DFT results

Calculations on PtIr<sub>2</sub>Ge<sub>4</sub> [C2/m] with PET-OMat-S (machine-learned potential) yield a formation energy of -0.3 eV atom⁻¹.

With PBEsol+D3(BJ)-ATM, we obtain for CuAu<sub>2</sub> [I4/mmm] a density of states within about 0.4 eV of the Fermi energy of 0.277 states/eV per atom.

With HSE, we obtain for Al<sub>2</sub>SrTe<sub>4</sub> [I422] a cell volume per atom of 33 Å3/atom.

With r²SCAN, we obtain for the Na<sub>Y</sub> defect in CaC2-type yttrium dicarbide (on 1 of 8 sublattice sites) a lattice parameter along the a axis of 3.693 angstrom, a lattice parameter c of 6.208 angstrom, an average of the 10 shortest interatomic distances from the doping site of 2.695 angstrom and a relative variation of the volume per atom of 1.343 %.

Calculations on ordered Sr<sub>0.5</sub>Ca<sub>1.5</sub>Ge (110) [Pmc2<sub>1</sub>] (film thickness 4.3 Å) with HSE yield a calculated electronic band gap of 0.0 eV.

With EV93, we obtain for the (10-11) surface of magnesium zirconium trioxide (MgZrO<sub>3</sub>) [R-3] (film thickness 8.8 Å) an ionization energy of 5.8 eV.

With HSEsol, we obtain for the Ge<sub>P</sub> (q = 0) defect in NaGeP [P3m1] (72-atom supercell) a calculated largest spacing between adjacent energy levels near the Fermi level of 0.535 eV, a cell spin magnetic moment of 1 Bohr magnetons and a maximum local spin moment of 0.135 Bohr magnetons.

With GGA-PBEsol, we obtain for In<sub>2</sub>PdSc [C2/m] (remark: doubtful: it relaxed to a cell whose proportions differ from the given one's by over 8%) a cell volume per atom of 20 Å3/atom.

With HSE, we obtain for Zr<sub>2</sub>Mg (10-11) [C2/m] (film thickness 8.2 Å) a density of states within about 0.2 eV of the Fermi energy of 0.957 states/eV per atom.

With HSEsol, we obtain for InAg<sub>8</sub> (100) [I4/mmm] (film thickness 8.7 Å) (remark: doubtful: it includes the strain energy of another functional's geometry) a surface energy σ of 1.1 J/m².

With GGA-PBEsol, we obtain for the Li<sub>i</sub> (q = 0) defect in B<sub>5</sub>N<sub>4</sub>P [Imm2] (70-atom supercell) a calculated largest spacing between adjacent energy levels near the Fermi level of 0.354 eV and a calculated energy gap between occupied and unoccupied states of 0.000 eV.

Calculations on thallium(I) metaphosphate (TlPO<sub>3</sub>) [P2<sub>1</sub>/c] with TASK yield a calculated largest spacing between adjacent energy levels near the Fermi level of 5.875 eV and a calculated energy gap between occupied and unoccupied states of 5.875 eV.

With GGA-PBEsol, we obtain for the V<sub>Hf</sub> (q = 0) defect in Zr<sub>2</sub>Hf<sub>2</sub>CN<sub>3</sub> [R-3m] (32-atom supercell) a density of states within about 0.4 eV of the Fermi energy of 0.230 states/eV per atom.

With GGA-PBEsol, we obtain for the (100) surface of copper(II) cyanamide (CuCN<sub>2</sub>) [Cmcm] (film thickness 4.5 Å) a work function φ of 5.6 eV.

Calculations on the La<sub>Y</sub> defect (next to 6 S) in Y<sub>3</sub>SeS<sub>2</sub> [P-3m1] (on 1 of 12 sublattice sites) with GGA-PBEsol yield an energy of substitution of -0.2 eV.

With HSE, we obtain for a neutral Mo vacancy (next to 4 Ge, 8 Mo and 2 Ti) in TiMo5Ge2 [P-4m2] (32-atom cell, from the pure elements) (remark: doubtful: it includes the strain energy of another functional's geometry) an E<sub>form</sub> of 3.2 eV.

Calculations on the (110) surface of TaRuO4 [I41md] (9.6 Å film) with r²SCAN yield a maximum local spin moment of 0.776 Bohr magnetons.

With GGA-PBEsol, we obtain for MgBaSi (010) [Pnma] (film thickness 7.1 Å) a mean nearest-neighbor separation of 2.882 angstrom, a film thickness (nucleus to nucleus) of 5.016 angstrom and a shortest nearest-neighbor distance of 2.663 angstrom.

With GGA-PBEsol, we obtain for Ni<sub>5</sub>Ge [Cmmm] a density of states within about 0.2 eV of the Fermi energy of 1.268 states/eV per atom, a near-E<sub>F</sub> spin polarization of -24.09 % and a maximum local spin moment of 0.158 Bohr magnetons.

Calculations on the P<sub>S</sub> defect (site 1 of 3) in GaMnLa<sub>3</sub>S<sub>7</sub> [P6<sub>3</sub>] (on 1 of 14 sublattice sites) with r²SCAN (remark: not the ground state) yield an energy of substitution of 2.9 eV.

With DFT-LDA, we obtain for the Sn<sub>Si</sub> defect in ordered Ge<sub>0.75</sub>Si<sub>0.25</sub>C [Pm] (on 1 of 4 sublattice sites) a density of states within about 0.4 eV of the Fermi energy of 0.251 states/eV per atom.

With r²SCAN, we obtain for the S<sub>As</sub> defect in HfCu<sub>2</sub>As<sub>2</sub> [P-3m1] (on 1 of 18 sublattice sites) a lattice parameter along the a axis of 3.916 angstrom, a lattice parameter c of 6.351 angstrom, an average of the 7 shortest interatomic distances from the doping site of 2.559 angstrom and a relative variation of the volume per atom of -0.393 %.

Calculations on the Ni<sub>B</sub> (q = 0) defect in Ni<sub>6</sub>Pt<sub>2</sub>LaCaB<sub>2</sub> [P6/mmm] (36-atom supercell) with HSE (remark: doubtful: the average over energy may be far from the value at the Fermi level itself, and can even change the other way) yield a density of states within about 0.4 eV of the Fermi energy of 0.341 states/eV per atom.

Calculations on the (10-10) surface of caesium manganese bromide (CsMnBr<sub>3</sub>) [P6<sub>3</sub>/mmc] (film thickness 6.5 Å) with HSE (remark: not the ground state) yield a calculated electronic band gap of 4.1 eV.